Calculated properties

We ran r²SCAN on monoclinic magnesium cobalt copper oxide Mg2Co3CuO6 in Pm (remark: not the ground state; doubtful: the cell and its end members may not have kept one structure) and found that its energy of mixing ΔE_mix (reference states: MgCu2O3 and MgCo2O3, both in space group Pmmn) is 9.716 meV/atom.